DFT results

r²SCAN-D4//ωB97X-D3(BJ) predicts that gaseous C2F5CN (name: pentafluoropropionitrile) (remark: this method's mean absolute error is over its lab check's limit) has a vertical IE of 12.90 eV. B2GP-PLYP-D3(BJ)//ωB97X-D3(BJ) gives gaseous MnBr (name: manganese monobromide) (remark: not checked against measurements) a vertical IE of 7.85 eV, an AIE of 7.74 eV, a VEA of 1.32 eV, an adiabatic electron affinity of 1.44 eV and an anion vertical detachment energy of 1.54 eV. PBE0-D3(BJ)//ωB97X-D3(BJ) predicts that gaseous SeBr (name: selenium monobromide) (remark: not checked against measurements) has a vertical IE of 9.13 eV, an AIE of 9.06 eV, a VEA of 2.25 eV, an adiabatic electron affinity of 2.35 eV and an anion vertical detachment energy of 2.44 eV. ωB97M-V//ωB97X-D3(BJ) gives gaseous ZnCl(OtBu) (name: (tert-butoxo)chlorozinc) (remark: not checked against measurements) a vertical IE of 9.68 eV, an AIE of 9.23 eV, an adiabatic electron affinity of 0.77 eV and an anion vertical detachment energy of 2.10 eV. B2GP-PLYP-D3(BJ)//ωB97X-D3(BJ) gives gaseous ZrCl3 (name: zirconium trichloride) a vertical IE of 8.03 eV. CCSD(T)//ωB97X-D3(BJ) gives gaseous Zr(vinyl)Cl3 (name: trichloro(vinyl)zirconium) (remark: not checked against measurements) a vertical IE of 10.53 eV, an AIE of 9.48 eV, a VEA of 0.65 eV, an adiabatic electron affinity of 1.31 eV and an anion vertical detachment energy of 1.69 eV. r²SCAN-D4//ωB97X-D3(BJ) predicts that gaseous AsF5 (name: arsenic pentafluoride) (remark: this method's mean absolute error is over its lab check's limit; the double hybrid and the other functionals disagree) has a vertical IE of 14.19 eV. CCSD(T)//ωB97X-D3(BJ) predicts that gaseous WOCl (name: chlorooxotungsten) (remark: not checked against measurements) has a vertical IE of 9.09 eV, an AIE of 8.52 eV and a VEA of 1.79 eV. CCSD(T)//ωB97X-D3(BJ) gives gaseous PH2(NHMe) (name: (methylamino)phosphine) (remark: not checked against measurements) a vertical IE of 9.41 eV and an AIE of 8.25 eV. B2GP-PLYP-D3(BJ)//ωB97X-D3(BJ) gives gaseous Ir(OAc) (name: (acetato)iridium) (remark: not checked against measurements; a ground state's spin is unsure; spin-contaminated; not a one-electron transition, so may not be a spectrum's first strong band) a vertical IE of 8.15 eV. B2GP-PLYP-D3(BJ)//ωB97X-D3(BJ) predicts that gaseous SnMe(NH2)3 (name: triamido(methyl)tin) (remark: not checked against measurements) has a vertical IE of 8.85 eV and an AIE of 8.20 eV. B2GP-PLYP-D3(BJ)//ωB97X-D3(BJ) predicts that gaseous ZnCl(hmds) (name: (bis(trimethylsilyl)amido)chlorozinc) (remark: not checked against measurements) has a vertical IE of 8.82 eV, an AIE of 8.36 eV, an adiabatic electron affinity of 0.69 eV and an anion vertical detachment energy of 2.11 eV. B2GP-PLYP-D3(BJ)//ωB97X-D3(BJ) gives gaseous C(OH)2 (name: dihydroxocarbon) (remark: not checked against measurements) a vertical IE of 9.71 eV, an AIE of 8.90 eV, an AEA (anion consists of loosely bound fragments) of 1.65 eV and an anion VDE (anion is a weakly bound complex of fragments) of 1.14 eV. CCSD(T)//ωB97X-D3(BJ) gives gaseous RhBr4 (name: rhodium tetrabromide) (remark: not checked against measurements) a vertical IE of 9.39 eV, an AIE of 9.11 eV and a VEA of 3.97 eV. PBE0-D3(BJ)//ωB97X-D3(BJ) predicts that gaseous WCl4(NH2) (name: amidotetrachlorotungsten) (remark: not checked against measurements) has a vertical IE of 8.47 eV, an AIE of 8.28 eV, a VEA of 2.65 eV, an adiabatic electron affinity of 2.86 eV and an anion vertical detachment energy of 3.12 eV. B2GP-PLYP-D3(BJ)//ωB97X-D3(BJ) gives gaseous SeH(NEtMe) (name: (ethylmethylamido)hydridoselenium) (remark: not checked against measurements) a vertical IE of 8.84 eV, an AEA (anion consists of loosely bound fragments) of 0.42 eV and an anion VDE (anion is a weakly bound complex of fragments) of 2.46 eV. B2GP-PLYP-D3(BJ)//ωB97X-D3(BJ) gives gaseous TiF4(SMe2) (name: (dimethyl sulfide)tetrafluorotitanium) (remark: not checked against measurements) a vertical IE of 10.02 eV, an adiabatic IE to a weakly bound cationic complex of fragments of 8.87 eV, a VEA of 0.42 eV, an adiabatic electron affinity of 1.33 eV and an anion vertical detachment energy of 2.13 eV. ωB97M-V//ωB97X-D3(BJ) gives gaseous Mo(NtBu)2(NMe2) (name: bis(tert-butylimido)(dimethylamido)molybdenum) (remark: not checked against measurements) a vertical IE of 6.90 eV, an AIE of 6.47 eV, a VEA of 0.99 eV, an adiabatic electron affinity of 1.23 eV and an anion vertical detachment energy of 1.23 eV. CCSD(T)//ωB97X-D3(BJ) predicts that gaseous HfCpH3 (name: (cyclopentadienyl)trihydridohafnium) (remark: not checked against measurements) has a vertical IE of 9.81 eV, an adiabatic IP (cation undergoes rearrangement) of 8.01 eV, a VEA of 0.12 eV, an adiabatic electron affinity of 0.36 eV and an anion vertical detachment energy of 0.55 eV. r²SCAN-D4//ωB97X-D3(BJ) predicts that gaseous InMe(NH2)2 (name: diamido(methyl)indium) (remark: not checked against measurements) has a vertical IE of 8.14 eV, an adiabatic electron affinity of 0.45 eV and an anion vertical detachment energy of 1.05 eV. B2GP-PLYP-D3(BJ)//ωB97X-D3(BJ) gives gaseous OsOF4 (name: tetrafluorooxoosmium) (remark: not checked against measurements) a vertical IE of 11.12 eV, an AIE of 10.87 eV, a VEA of 2.32 eV, an adiabatic electron affinity of 3.26 eV and an anion vertical detachment energy of 3.66 eV. r²SCAN-D4//ωB97X-D3(BJ) predicts that gaseous RuOF (name: fluorooxoruthenium) (remark: not checked against measurements; a ground state's spin is unsure) has a vertical IE of 9.25 eV, an AIE of 9.21 eV, a VEA of 1.86 eV, an adiabatic electron affinity of 2.15 eV and an anion vertical detachment energy of 2.66 eV. CCSD(T)//ωB97X-D3(BJ) predicts that gaseous TaH4 (name: tantalum tetrahydride) (remark: not checked against measurements) has a vertical IE of 7.84 eV, an AIE of 7.85 eV, a VEA of 1.11 eV, an adiabatic electron affinity of 1.27 eV and an anion vertical detachment energy of 1.37 eV. r²SCAN-D4//ωB97X-D3(BJ) gives gaseous ZnCl2(NHMe2) (name: dichloro(dimethylamine)zinc) (remark: not checked against measurements) a vertical IE of 9.54 eV, an adiabatic IE to a weakly bound cationic complex of fragments of 8.68 eV, an adiabatic electron affinity of 0.53 eV and an anion vertical detachment energy of 1.86 eV.